Relaxed structures from a DFT study of an adatom of Sn on free-standing monolayer 1T-SnSe2

They can include metastable forms and reference structures, such as a clean host or a free molecule. Learned potentials proposed many of the starting structures, and made any amorphous part.

A slab (Se72Sn37, net moment 2 μB), relaxed in r2SCAN+rVV10:
109
Lattice="22.8928 0 0 -11.4464 19.8258 0 0 0 19" pbc="T T F"
Se 5.787 1.137 6.997
Se 17.107 1.139 7.014
Se 11.447 10.942 7.003
Se 1.874 1.081 7.146
Se 9.553 1.103 7.051
Se 13.348 1.094 7.057
Se 0.006 4.391 7.135
Se 3.797 4.414 7.099
Se 7.64 4.423 7.06
Se 11.443 4.411 7.052
Se 15.266 4.419 7.061
Se 19.083 4.41 7.103
Se -1.904 7.71 7.124
Se 1.904 7.706 7.127
Se 5.71 7.717 7.104
Se 9.53 7.694 7.063
Se 13.36 7.697 7.057
Se 17.183 7.707 7.094
Se -3.805 11.017 7.11
Se -0.003 11.016 7.126
Se 3.816 11.019 7.125
Se 7.617 11.029 7.101
Se 15.259 11.026 7.083
Se -5.742 14.328 7.109
Se -1.904 14.306 7.106
Se 1.91 14.313 7.118
Se 5.742 14.319 7.132
Se 13.343 14.346 7.131
Se 9.54 14.356 7.148
Se -7.664 17.619 7.127
Se -3.827 17.622 7.076
Se 0.009 17.615 7.084
Se 3.817 17.62 7.096
Se 21.016 1.067 7.155
Se 7.675 17.615 7.153
Se 11.43 17.634 7.243
Sn 3.956 0.08 8.54
Sn 11.447 13.057 8.546
Sn 7.671 0.004 8.627
Sn 11.447 0 8.649
Sn 15.223 0.002 8.644
Sn 18.938 0.081 8.56
Sn 5.745 3.336 8.641
Sn 9.547 3.309 8.634
Sn 13.347 3.309 8.637
Sn 17.149 3.338 8.649
Sn 11.447 6.6 8.638
Sn 9.522 9.878 8.645
Sn 13.37 9.878 8.634
Sn -1.916 3.325 8.714
Sn 1.92 3.328 8.709
Sn -3.814 6.617 8.688
Sn 0 6.615 8.713
Sn 3.816 6.618 8.692
Sn 7.631 6.608 8.662
Sn 15.262 6.61 8.656
Sn -5.717 9.91 8.675
Sn -1.906 9.915 8.702
Sn 1.906 9.914 8.71
Sn 5.716 9.909 8.692
Sn -7.619 13.199 8.686
Sn -3.812 13.216 8.689
Sn -0.001 13.215 8.698
Sn 3.811 13.214 8.708
Sn 7.618 13.197 8.71
Sn -9.508 16.502 8.739
Sn -5.702 16.521 8.682
Sn -1.902 16.518 8.666
Sn 1.901 16.516 8.679
Sn 5.7 16.518 8.709
Sn 0.006 0.036 8.756
Sn 9.509 16.502 8.757
Se 3.841 2.181 10.226
Se 7.642 2.196 10.205
Se 11.442 2.205 10.219
Se 15.264 2.199 10.213
Se 19.042 2.186 10.238
Se 9.55 5.501 10.222
Se 13.348 5.509 10.222
Se 17.165 5.502 10.25
Se 11.456 8.804 10.211
Se 15.248 8.81 10.241
Se 9.568 12.106 10.23
Se 13.333 12.098 10.217
Se -1.913 18.738 10.233
Se 1.91 18.732 10.242
Se -5.716 18.755 10.211
Se 5.719 18.763 10.234
Se 0.013 2.207 10.31
Se -1.921 5.512 10.29
Se 1.923 5.505 10.289
Se 5.73 5.503 10.251
Se -3.817 8.808 10.271
Se -0.007 8.812 10.29
Se 3.826 8.805 10.281
Se 7.637 8.807 10.253
Se -5.734 12.116 10.267
Se -1.91 12.12 10.277
Se 1.903 12.124 10.287
Se 5.733 12.107 10.288
Se -7.608 15.407 10.287
Se -3.819 15.433 10.263
Se 0.001 15.423 10.263
Se 3.803 15.43 10.284
Se 7.629 15.407 10.309
Se 11.44 15.422 10.394
Se -9.543 18.729 10.392
Se 9.553 18.72 10.399
Sn 11.459 17.617 12.003

A slab (Se72Sn37, net moment 2 μB), relaxed in HSE06:
109
Lattice="22.9362 0 0 -11.4681 19.8634 0 0 0 19" pbc="T T F"
Se 5.81 1.139 6.999
Se 17.128 1.144 6.997
Se 11.473 10.954 6.997
Se 1.877 1.073 7.149
Se 9.571 1.102 7.063
Se 13.366 1.095 7.06
Se 21.064 1.065 7.147
Se 0.008 4.398 7.113
Se 3.811 4.421 7.088
Se 7.658 4.432 7.061
Se 11.463 4.419 7.055
Se 15.29 4.431 7.059
Se 19.115 4.421 7.086
Se -1.91 7.727 7.106
Se 1.91 7.72 7.103
Se 5.726 7.728 7.089
Se 9.55 7.705 7.06
Se 13.386 7.711 7.061
Se 17.211 7.724 7.09
Se -3.816 11.043 7.108
Se -0.006 11.042 7.11
Se 3.824 11.041 7.103
Se 7.636 11.048 7.087
Se 15.287 11.05 7.091
Se -1.912 14.336 7.11
Se 1.909 14.342 7.107
Se 5.754 14.346 7.114
Se -5.755 14.356 7.122
Se 9.563 14.387 7.147
Se 13.374 14.38 7.145
Se -7.68 17.647 7.145
Se 7.696 17.644 7.145
Se -3.834 17.657 7.093
Se 0.004 17.65 7.092
Se 3.82 17.656 7.088
Se 11.458 17.668 7.254
Sn 3.974 0.085 8.521
Sn 18.967 0.084 8.519
Sn 11.47 13.071 8.52
Sn 7.689 0.003 8.629
Sn 11.469 -0.002 8.647
Sn 15.25 0 8.625
Sn 5.758 3.346 8.628
Sn 9.566 3.315 8.627
Sn 13.373 3.315 8.625
Sn 17.182 3.346 8.624
Sn 7.646 6.622 8.645
Sn 11.469 6.611 8.626
Sn 15.293 6.622 8.644
Sn 9.538 9.894 8.626
Sn 13.398 9.894 8.627
Sn -1.919 3.332 8.679
Sn 1.924 3.333 8.68
Sn -3.82 6.631 8.659
Sn 0.002 6.627 8.674
Sn 3.823 6.631 8.659
Sn -5.726 9.929 8.663
Sn -1.909 9.934 8.675
Sn 1.91 9.933 8.672
Sn 5.726 9.927 8.659
Sn -7.633 13.224 8.685
Sn -3.819 13.241 8.681
Sn 0 13.24 8.676
Sn 3.819 13.239 8.675
Sn 7.632 13.221 8.68
Sn -1.904 16.548 8.665
Sn 1.905 16.546 8.661
Sn 5.713 16.549 8.678
Sn -5.712 16.552 8.685
Sn 0.003 0.031 8.754
Sn -9.529 16.537 8.751
Sn 9.531 16.534 8.753
Se 3.849 2.188 10.193
Se 7.656 2.203 10.184
Se 11.466 2.21 10.198
Se 15.298 2.201 10.18
Se 19.079 2.188 10.19
Se -1.922 5.524 10.24
Se 1.927 5.518 10.24
Se 5.737 5.52 10.216
Se 9.567 5.515 10.197
Se 13.374 5.52 10.197
Se 17.204 5.512 10.214
Se -3.818 8.82 10.234
Se -0.002 8.825 10.24
Se 3.832 8.821 10.232
Se 7.648 8.824 10.216
Se 11.475 8.819 10.183
Se 15.28 8.823 10.218
Se -5.743 12.136 10.246
Se -1.908 12.138 10.244
Se 1.912 12.143 10.241
Se 5.744 12.128 10.24
Se 9.584 12.128 10.191
Se 13.354 12.119 10.192
Se 0.008 15.446 10.236
Se -3.823 15.458 10.248
Se 3.815 15.455 10.242
Se -5.727 18.797 10.193
Se -1.913 18.773 10.22
Se 1.919 18.765 10.216
Se 5.731 18.8 10.189
Se 0.01 2.22 10.27
Se -7.62 15.432 10.274
Se 7.636 15.429 10.269
Se 11.458 15.463 10.388
Se -9.577 18.764 10.387
Se 9.577 18.752 10.38
Sn 11.47 17.654 12.003

A slab (Se72Sn37, charge -1, net moment 1 μB), relaxed in r2SCAN+rVV10:
109
Lattice="22.8928 0 0 -11.4464 19.8258 0 0 0 19" pbc="T T F"
Se 9.55 1.103 7.34
Se 3.817 4.394 7.337
Se 7.635 4.406 7.337
Se 11.451 4.398 7.339
Se 15.267 4.403 7.347
Se -1.899 7.713 7.33
Se 1.902 7.713 7.322
Se 5.736 7.715 7.337
Se 13.363 7.716 7.344
Se 17.164 7.714 7.33
Se -3.815 11.017 7.335
Se 0.002 11.008 7.329
Se 3.815 11.027 7.35
Se -1.914 14.322 7.329
Se -3.817 17.615 7.344
Se 0.007 17.624 7.346
Se 1.914 1.093 7.398
Se 5.715 1.101 7.351
Se 13.357 1.1 7.357
Se 17.188 1.091 7.408
Se -0.009 4.404 7.351
Se 19.09 4.396 7.355
Se 9.535 7.718 7.351
Se 7.642 11.016 7.397
Se 11.442 11.027 7.404
Se 15.267 11.019 7.356
Se 9.548 14.224 7.446
Se -5.722 14.314 7.357
Se 1.924 14.314 7.353
Se -7.641 17.626 7.404
Se 3.834 17.616 7.407
Se 11.532 17.664 7.443
Se 20.975 1.087 7.455
Se 5.731 14.334 7.455
Se 13.333 14.33 7.454
Se 7.548 17.674 7.459
Sn 9.546 16.519 8.72
Sn 7.639 0.003 8.925
Sn 11.446 0.003 8.927
Sn 1.922 3.331 8.934
Sn 5.732 3.306 8.921
Sn 9.543 3.304 8.916
Sn 13.353 3.306 8.928
Sn 17.163 3.33 8.942
Sn -3.813 6.615 8.912
Sn 0.005 6.614 8.908
Sn 3.815 6.61 8.906
Sn 7.635 6.602 8.921
Sn 11.449 6.603 8.925
Sn 15.269 6.611 8.915
Sn -5.716 9.91 8.915
Sn -1.905 9.913 8.904
Sn 1.906 9.908 8.906
Sn 5.709 9.89 8.933
Sn 13.375 9.891 8.941
Sn -3.808 13.215 8.914
Sn -0.003 13.215 8.91
Sn -5.692 16.517 8.941
Sn -1.904 16.517 8.914
Sn 1.884 16.517 8.941
Sn 3.84 0.012 8.966
Sn 15.246 0.011 8.974
Sn 0.036 0.057 9.042
Sn -1.904 3.33 8.963
Sn 9.542 9.888 8.966
Sn -7.608 13.206 8.967
Sn 3.796 13.203 8.96
Sn 7.601 13.159 9.043
Sn 11.48 13.162 9.047
Sn -9.472 16.522 9.045
Sn 19.05 0.055 9.056
Sn 5.663 16.521 9.055
Se 3.839 2.22 10.517
Se 7.643 2.216 10.497
Se 11.441 2.206 10.498
Se 15.246 2.228 10.527
Se -1.894 5.536 10.51
Se 1.915 5.533 10.495
Se 5.731 5.506 10.492
Se 9.534 5.494 10.496
Se 13.368 5.506 10.498
Se 17.159 5.532 10.503
Se -3.807 8.821 10.489
Se 0.001 8.812 10.483
Se 3.8 8.796 10.494
Se 7.628 8.783 10.516
Se 11.453 8.791 10.523
Se 15.284 8.788 10.502
Se -5.686 12.098 10.514
Se -1.91 12.107 10.488
Se 1.893 12.095 10.508
Se -3.783 15.413 10.501
Se -0.024 15.419 10.502
Se -5.702 18.732 10.523
Se -1.897 18.717 10.498
Se 1.879 18.728 10.526
Se 0.046 2.289 10.554
Se 19.04 2.281 10.56
Se 5.672 12.037 10.552
Se 13.393 12.037 10.56
Se 9.549 12.079 10.592
Se -7.541 15.428 10.56
Se 3.73 15.413 10.558
Se -9.499 18.738 10.591
Se 5.708 18.737 10.603
Se 7.227 15.184 10.822
Se 11.847 15.189 10.806
Se 9.542 19.193 10.819
Sn 9.524 16.528 11.678

A slab (Se72Sn37, charge -1, net moment 1 μB), relaxed in r2SCAN+rVV10:
109
Lattice="22.8928 0 0 -11.4464 19.8258 0 0 0 19" pbc="T T F"
Se 9.537 14.126 7.128
Se 7.483 17.717 7.104
Se 11.598 17.721 7.111
Se 1.942 1.124 7.213
Se 5.749 1.106 7.224
Se 9.538 1.096 7.233
Se 13.332 1.106 7.22
Se 17.135 1.124 7.208
Se 3.819 4.423 7.243
Se 7.632 4.409 7.234
Se 11.445 4.411 7.232
Se 15.26 4.422 7.239
Se 5.712 7.693 7.243
Se 9.54 7.678 7.223
Se 13.363 7.693 7.241
Se 3.805 11.024 7.249
Se 7.621 10.979 7.213
Se 11.458 10.979 7.212
Se 15.273 11.026 7.249
Se -5.722 14.299 7.248
Se 1.905 14.299 7.247
Se -7.585 17.642 7.207
Se -3.801 17.624 7.24
Se -0.014 17.622 7.238
Se 3.77 17.643 7.203
Se 20.99 1.07 7.269
Se -0.008 4.413 7.253
Se 19.087 4.415 7.251
Se -1.908 7.705 7.264
Se 1.907 7.702 7.259
Se 17.174 7.702 7.257
Se -3.81 11.015 7.261
Se -0.004 11.016 7.261
Se -1.906 14.308 7.255
Se 5.746 14.311 7.271
Se 13.337 14.313 7.273
Sn 9.538 16.53 8.427
Sn 0.074 0.023 8.77
Sn 3.856 0.021 8.795
Sn 7.641 0 8.816
Sn 11.437 0 8.814
Sn 15.223 0.021 8.79
Sn 19.004 0.022 8.765
Sn -1.908 3.305 8.841
Sn 1.917 3.316 8.822
Sn 5.73 3.31 8.817
Sn 9.539 3.303 8.814
Sn 13.348 3.31 8.814
Sn 17.161 3.316 8.818
Sn -3.814 6.605 8.837
Sn -0.001 6.605 8.838
Sn 3.816 6.606 8.83
Sn 7.628 6.6 8.816
Sn 11.45 6.599 8.814
Sn 15.262 6.606 8.827
Sn -5.721 9.91 8.835
Sn -1.907 9.91 8.842
Sn 1.907 9.911 8.836
Sn 5.715 9.897 8.819
Sn 9.539 9.868 8.796
Sn 13.363 9.897 8.818
Sn 7.644 13.141 8.774
Sn 11.434 13.142 8.774
Sn -7.62 13.212 8.836
Sn -3.813 13.215 8.835
Sn -0.001 13.215 8.834
Sn 3.806 13.213 8.835
Sn -5.704 16.52 8.817
Sn -1.907 16.52 8.827
Sn 1.89 16.52 8.814
Sn -9.478 16.574 8.763
Sn 5.664 16.574 8.759
Se 0.016 2.174 10.397
Se 3.832 2.193 10.394
Se 7.637 2.198 10.393
Se 11.443 2.199 10.392
Se 15.247 2.192 10.389
Se 19.061 2.176 10.394
Se -1.909 5.508 10.421
Se 1.914 5.508 10.412
Se 5.726 5.513 10.403
Se 9.541 5.509 10.39
Se 13.35 5.513 10.4
Se 17.166 5.508 10.408
Se -3.816 8.802 10.418
Se 0.001 8.804 10.419
Se 3.822 8.803 10.411
Se 7.64 8.795 10.394
Se 11.439 8.793 10.392
Se 15.257 8.803 10.41
Se -5.724 12.121 10.418
Se -1.906 12.121 10.417
Se 1.908 12.122 10.418
Se 5.743 12.122 10.39
Se 9.536 12.106 10.371
Se 13.34 12.121 10.39
Se -7.633 15.428 10.388
Se -3.816 15.419 10.409
Se 0.002 15.418 10.408
Se 3.818 15.431 10.387
Se 7.545 15.37 10.426
Se 11.537 15.368 10.43
Se -9.519 18.747 10.368
Se -5.715 18.74 10.39
Se -1.908 18.733 10.401
Se 1.904 18.741 10.387
Se 5.698 18.747 10.364
Se 9.539 18.799 10.411
Sn 9.545 16.484 11.896

A slab (Se72Sn37, charge -1, net moment 1 μB), relaxed in r2SCAN+rVV10:
109
Lattice="22.8928 0 0 -11.4464 19.8258 0 0 0 19" pbc="T T F"
Se 3.882 4.436 7.018
Se 15.2 4.442 7.049
Se 9.547 14.245 7.015
Se 1.891 1.074 7.124
Se 5.719 1.098 7.089
Se 9.552 1.086 7.099
Se 13.353 1.1 7.114
Se -0.042 4.401 7.144
Se 7.643 4.405 7.068
Se 11.448 4.396 7.081
Se -1.9 7.686 7.137
Se 1.893 7.714 7.099
Se 5.736 7.716 7.065
Se 9.538 7.709 7.064
Se 13.364 7.713 7.082
Se 17.17 7.711 7.116
Se -3.817 11.016 7.121
Se 0.003 11.012 7.116
Se 3.8 11.023 7.095
Se 7.631 10.999 7.063
Se 11.454 11.004 7.067
Se 15.283 11.01 7.1
Se -5.708 14.312 7.107
Se -1.911 14.319 7.116
Se 1.911 14.316 7.114
Se 5.711 14.328 7.096
Se 13.355 14.324 7.088
Se -7.649 17.634 7.112
Se -3.802 17.613 7.106
Se -0.003 17.624 7.119
Se 3.839 17.629 7.133
Se 7.615 17.663 7.141
Se 11.462 17.651 7.123
Se 17.204 1.075 7.154
Se 20.969 1.11 7.241
Se 19.117 4.39 7.156
Sn 5.76 3.303 8.646
Sn 2.036 3.372 8.566
Sn 17.047 3.375 8.597
Sn 3.836 6.635 8.649
Sn 7.64 6.61 8.644
Sn 9.541 9.904 8.643
Sn 7.618 13.186 8.646
Sn 11.466 13.185 8.643
Sn 9.544 16.376 8.563
Sn -1.903 3.347 8.745
Sn 9.541 3.3 8.67
Sn 13.322 3.303 8.673
Sn -3.823 6.627 8.724
Sn 0.014 6.629 8.712
Sn 11.443 6.611 8.657
Sn 15.247 6.637 8.674
Sn -5.719 9.92 8.695
Sn -1.905 9.914 8.708
Sn 1.909 9.919 8.684
Sn 5.724 9.912 8.66
Sn 13.359 9.913 8.67
Sn -7.621 13.213 8.678
Sn -3.811 13.217 8.695
Sn 0.001 13.217 8.696
Sn 3.811 13.212 8.681
Sn -9.524 16.501 8.691
Sn -5.718 16.518 8.689
Sn -1.906 16.518 8.694
Sn 1.908 16.518 8.704
Sn 5.713 16.499 8.708
Sn -11.405 19.801 8.724
Sn -7.606 19.822 8.691
Sn -3.807 19.819 8.678
Sn -0.004 19.819 8.692
Sn 3.795 19.823 8.721
Sn 7.596 19.8 8.743
Se 3.844 2.217 10.231
Se 1.936 5.512 10.241
Se 5.737 5.503 10.217
Se 9.53 5.517 10.236
Se 13.357 5.506 10.239
Se 3.82 8.807 10.249
Se 7.646 8.802 10.226
Se 11.434 8.814 10.236
Se 5.729 12.115 10.247
Se 9.55 12.107 10.214
Se 13.341 12.119 10.249
Se 7.641 15.393 10.238
Se 11.447 15.387 10.229
Se 7.623 2.212 10.25
Se 11.452 2.203 10.263
Se 15.238 2.227 10.263
Se -1.892 5.515 10.313
Se 17.135 5.515 10.264
Se -3.83 8.817 10.296
Se 0.025 8.807 10.287
Se 15.263 8.805 10.265
Se -5.716 12.114 10.272
Se -1.911 12.122 10.281
Se 1.921 12.109 10.269
Se -7.643 15.413 10.271
Se -3.808 15.416 10.272
Se -0.006 15.42 10.279
Se 3.832 15.4 10.283
Se -9.51 18.708 10.289
Se -5.724 18.737 10.272
Se -1.902 18.719 10.27
Se 1.895 18.734 10.293
Se 5.724 18.707 10.309
Se -0.006 2.204 10.384
Se 19.096 2.19 10.392
Se 9.533 18.731 10.383
Sn 21.001 1.093 11.985

A slab (Se72Sn37, charge -1, net moment 3 μB), relaxed in r2SCAN+rVV10:
109
Lattice="22.8928 0 0 -11.4464 19.8258 0 0 0 19" pbc="T T F"
Se 3.887 4.446 7.029
Se 15.194 4.447 7.027
Se 9.541 14.239 7.031
Se 5.726 1.094 7.122
Se 9.539 1.098 7.131
Se 13.352 1.095 7.116
Se 17.198 1.096 7.143
Se -0.016 4.385 7.147
Se 7.654 4.403 7.099
Se 11.426 4.404 7.098
Se 19.098 4.387 7.144
Se -1.906 7.707 7.142
Se 1.905 7.717 7.118
Se 5.734 7.731 7.098
Se 9.541 7.711 7.096
Se 13.347 7.732 7.099
Se 17.176 7.717 7.119
Se -3.806 11.017 7.15
Se -0.007 11.017 7.147
Se 3.814 11.017 7.129
Se 7.62 10.998 7.099
Se 11.462 10.998 7.102
Se 15.266 11.018 7.134
Se 1.903 14.325 7.146
Se 5.718 14.32 7.117
Se 13.363 14.321 7.125
Se -7.634 17.625 7.149
Se 0.003 17.615 7.147
Se 3.82 17.625 7.14
Se 7.643 17.648 7.146
Se 1.882 1.095 7.153
Se 20.989 1.101 7.237
Se -5.717 14.326 7.153
Se -1.907 14.319 7.157
Se -3.818 17.615 7.151
Se 11.44 17.65 7.154
Sn 2.049 3.386 8.555
Sn 17.034 3.384 8.552
Sn 9.54 16.361 8.558
Sn -1.907 3.343 8.745
Sn 5.764 3.307 8.676
Sn 9.541 3.304 8.699
Sn 13.318 3.307 8.672
Sn -3.822 6.631 8.717
Sn 0.01 6.631 8.716
Sn 3.838 6.642 8.674
Sn 7.64 6.613 8.681
Sn 11.441 6.613 8.68
Sn 15.243 6.641 8.674
Sn -5.721 9.921 8.717
Sn -1.906 9.919 8.731
Sn 1.908 9.922 8.714
Sn 5.724 9.914 8.698
Sn 9.54 9.905 8.682
Sn 13.356 9.914 8.701
Sn -7.622 13.215 8.721
Sn -3.812 13.219 8.738
Sn 0 13.219 8.735
Sn 3.81 13.215 8.714
Sn 7.615 13.183 8.675
Sn 11.465 13.183 8.679
Sn -9.523 16.504 8.726
Sn -5.717 16.52 8.736
Sn -1.906 16.52 8.736
Sn 1.905 16.519 8.729
Sn 5.71 16.504 8.715
Sn -7.606 19.823 8.724
Sn -3.807 19.821 8.718
Sn -0.005 19.822 8.714
Sn 3.794 19.823 8.714
Sn 7.6 19.808 8.743
Sn -11.413 19.808 8.754
Se 3.806 2.239 10.247
Se 15.276 2.237 10.241
Se 1.933 5.482 10.244
Se 5.724 5.508 10.249
Se 13.357 5.507 10.249
Se 17.148 5.479 10.243
Se 7.666 15.414 10.245
Se 11.411 15.413 10.25
Se 7.632 2.214 10.285
Se 11.45 2.213 10.282
Se -1.906 5.519 10.313
Se 9.541 5.508 10.266
Se -3.819 8.807 10.307
Se 0.007 8.808 10.306
Se 3.825 8.807 10.283
Se 7.632 8.812 10.267
Se 11.447 8.811 10.268
Se 15.256 8.805 10.285
Se -5.725 12.113 10.31
Se -1.905 12.109 10.317
Se 1.914 12.114 10.305
Se 5.733 12.113 10.283
Se 9.539 12.116 10.252
Se 13.347 12.111 10.288
Se -7.635 15.417 10.313
Se -3.819 15.424 10.319
Se 0.008 15.424 10.315
Se 3.823 15.418 10.304
Se -9.528 18.72 10.322
Se -5.721 18.732 10.312
Se -1.905 18.73 10.308
Se 1.911 18.732 10.304
Se 5.715 18.72 10.311
Se 0 2.207 10.401
Se 19.072 2.207 10.393
Se 9.536 18.725 10.401
Sn 20.98 1.107 11.973

A slab (Se72Sn37, charge -1, net moment 1 μB), relaxed in r2SCAN+rVV10:
109
Lattice="22.8928 0 0 -11.4464 19.8258 0 0 0 19" pbc="T T F"
Se 5.798 1.136 7.028
Se 17.1 1.144 7.035
Se 11.455 10.935 7.028
Se 1.87 1.099 7.131
Se 9.55 1.107 7.091
Se 13.348 1.099 7.091
Se 21.027 1.089 7.131
Se 0.01 4.388 7.123
Se 3.808 4.415 7.103
Se 7.648 4.416 7.09
Se 11.443 4.41 7.092
Se 15.263 4.416 7.093
Se 19.073 4.415 7.107
Se -1.912 7.717 7.121
Se 1.914 7.71 7.117
Se 5.713 7.717 7.109
Se 9.54 7.693 7.09
Se 13.357 7.699 7.092
Se 17.184 7.711 7.112
Se -3.804 11.011 7.119
Se -0.005 11.019 7.121
Se 3.82 11.01 7.115
Se 7.622 11.019 7.102
Se 15.261 11.019 7.104
Se -5.74 14.329 7.123
Se -1.898 14.312 7.118
Se 1.9 14.32 7.118
Se 5.746 14.321 7.121
Se 13.373 14.344 7.124
Se 9.524 14.354 7.13
Se -7.643 17.597 7.123
Se -3.819 17.624 7.102
Se 0.008 17.613 7.109
Se 3.807 17.625 7.104
Se 7.664 17.596 7.13
Se 11.433 17.633 7.223
Sn 3.943 0.07 8.563
Sn 18.955 0.072 8.57
Sn 11.451 13.074 8.563
Sn 0.003 0.044 8.724
Sn 7.668 0.001 8.663
Sn 11.448 -0.002 8.687
Sn 15.23 0.001 8.667
Sn -1.916 3.325 8.704
Sn 1.921 3.326 8.703
Sn 5.743 3.333 8.664
Sn 9.547 3.308 8.675
Sn 13.35 3.308 8.677
Sn 17.154 3.334 8.669
Sn -3.812 6.618 8.695
Sn 0.002 6.612 8.702
Sn 3.817 6.617 8.69
Sn 7.632 6.61 8.686
Sn 11.449 6.601 8.675
Sn 15.266 6.61 8.689
Sn -5.714 9.911 8.694
Sn -1.904 9.915 8.702
Sn 1.908 9.914 8.698
Sn 5.718 9.91 8.689
Sn 9.525 9.884 8.664
Sn 13.373 9.883 8.664
Sn -7.616 13.199 8.7
Sn -3.811 13.216 8.703
Sn 0.002 13.215 8.7
Sn 3.815 13.216 8.699
Sn 7.62 13.197 8.701
Sn -9.498 16.5 8.717
Sn -5.699 16.52 8.699
Sn -1.9 16.517 8.691
Sn 1.903 16.516 8.691
Sn 5.702 16.521 8.701
Sn 9.503 16.499 8.723
Se 3.835 2.206 10.241
Se 7.639 2.198 10.239
Se 15.271 2.198 10.241
Se 19.047 2.207 10.245
Se 11.456 8.809 10.239
Se 9.546 12.1 10.24
Se 13.352 12.091 10.239
Se -5.701 18.742 10.238
Se 5.705 18.75 10.243
Se 0.011 2.21 10.294
Se 11.442 2.211 10.26
Se -1.922 5.509 10.286
Se 1.928 5.502 10.283
Se 5.72 5.504 10.266
Se 9.552 5.501 10.257
Se 13.345 5.509 10.261
Se 17.178 5.498 10.269
Se -3.806 8.808 10.28
Se -0.002 8.816 10.282
Se 3.825 8.808 10.275
Se 7.633 8.818 10.266
Se 15.251 8.818 10.269
Se -5.737 12.113 10.285
Se -1.898 12.113 10.282
Se 1.904 12.119 10.28
Se 5.74 12.104 10.281
Se -7.607 15.408 10.292
Se -3.818 15.436 10.284
Se 0.009 15.416 10.277
Se 3.809 15.434 10.283
Se 7.631 15.409 10.292
Se -1.917 18.733 10.267
Se 1.921 18.724 10.266
Se 11.435 15.432 10.372
Se -9.553 18.73 10.372
Se 9.556 18.716 10.368
Sn 11.454 17.621 11.972

A slab (Se72Sn37, charge -2), relaxed in r2SCAN+rVV10:
109
Lattice="22.8928 0 0 -11.4464 19.8258 0 0 0 19" pbc="T T F"
Se 5.781 1.133 7.036
Se 17.109 1.138 7.028
Se 11.45 10.952 7.03
Se 9.541 1.106 7.075
Se 13.345 1.088 7.066
Se 0.017 4.402 7.146
Se 3.792 4.426 7.127
Se 7.638 4.43 7.089
Se 11.429 4.419 7.067
Se 15.271 4.424 7.067
Se 19.074 4.423 7.105
Se -1.907 7.719 7.131
Se 1.908 7.706 7.142
Se 5.703 7.721 7.13
Se 9.525 7.693 7.087
Se 13.353 7.706 7.074
Se 17.185 7.71 7.1
Se -3.799 11.022 7.119
Se -0.011 11.023 7.134
Se 3.817 11.018 7.138
Se 7.604 11.029 7.12
Se 15.249 11.035 7.1
Se -5.747 14.333 7.13
Se -1.904 14.303 7.118
Se 1.898 14.314 7.126
Se 5.738 14.309 7.138
Se 13.361 14.339 7.136
Se -7.644 17.615 7.138
Se -3.837 17.631 7.102
Se 0.006 17.614 7.096
Se 3.801 17.623 7.099
Se 7.667 17.601 7.144
Se 1.871 1.103 7.16
Se 21.027 1.085 7.15
Se 9.518 14.353 7.152
Se 11.416 17.648 7.245
Sn 3.94 0.074 8.584
Sn 18.953 0.073 8.583
Sn 13.347 3.31 8.646
Sn 11.446 13.077 8.578
Sn 7.663 0.005 8.66
Sn 11.445 0 8.664
Sn 15.227 0.002 8.652
Sn -1.918 3.329 8.72
Sn 1.917 3.331 8.734
Sn 5.738 3.337 8.679
Sn 9.543 3.312 8.657
Sn 17.153 3.336 8.654
Sn -3.816 6.621 8.694
Sn -0.003 6.616 8.726
Sn 3.812 6.621 8.719
Sn 7.627 6.613 8.692
Sn 11.445 6.605 8.656
Sn 15.263 6.613 8.666
Sn -5.72 9.916 8.688
Sn -1.91 9.919 8.711
Sn 1.903 9.918 8.722
Sn 5.712 9.913 8.714
Sn 9.52 9.887 8.672
Sn 13.367 9.886 8.657
Sn -7.623 13.205 8.709
Sn -3.818 13.221 8.706
Sn -0.005 13.219 8.708
Sn 3.809 13.219 8.719
Sn 7.614 13.199 8.724
Sn -9.505 16.505 8.737
Sn -5.707 16.524 8.711
Sn -1.907 16.52 8.686
Sn 1.898 16.518 8.688
Sn 5.699 16.522 8.712
Sn 9.498 16.501 8.749
Sn 0 0.049 8.752
Se 7.652 2.196 10.238
Se 11.439 2.208 10.235
Se 15.268 2.199 10.221
Se 9.554 5.503 10.246
Se 13.345 5.515 10.235
Se 11.462 8.799 10.234
Se 13.347 12.088 10.245
Se -5.699 18.75 10.249
Se 5.693 18.763 10.249
Se 0.011 2.213 10.323
Se 3.832 2.2 10.268
Se 19.031 2.209 10.253
Se -1.932 5.523 10.301
Se 1.922 5.51 10.313
Se 5.726 5.514 10.285
Se 17.165 5.502 10.255
Se -3.811 8.807 10.281
Se -0.017 8.818 10.303
Se 3.825 8.808 10.304
Se 7.63 8.811 10.281
Se 15.24 8.808 10.257
Se -5.74 12.121 10.288
Se -1.908 12.12 10.289
Se 1.896 12.133 10.299
Se 5.732 12.109 10.305
Se 9.547 12.107 10.259
Se -7.597 15.4 10.311
Se -3.824 15.434 10.288
Se 0.008 15.42 10.278
Se 3.794 15.436 10.294
Se 7.625 15.404 10.316
Se -1.913 18.748 10.257
Se 1.913 18.734 10.251
Se 11.419 15.42 10.403
Se -9.555 18.75 10.407
Se 9.542 18.725 10.395
Sn 11.447 17.618 11.972
